Simulation summary

B3LYP-D4/C-PCM run on seventh transition state in the aqueous cleavage of the Si-O bond of Si(NH2)2(OH)-OSiH3 (a cluster model of silicon oxynitride) by HF with HCl, 3 further explicit waters, etchant at 1 mol/L, its parts already together, associative path; at this point: Si-O breaks finished: length of the Si–O bond to the leaving group = 2.349 Å, magnitude of the imaginary vibrational frequency = 70 cm⁻¹